Simulation summary

Hf2WSi2 (1 0 1) in P4/mbm, 13.0 Å thick film by HISS → density of states N(E) averaged over approximately E_F ± 0.2 eV 0.313 states/eV per atom
Ag8As (1 0 0) in I4/mmm, 4.3 Å thick film by DFT (r2SCAN) (remark: doubtful) → density of states N(E) averaged over approximately E_F ± 0.2 eV 0.404 states/eV per atom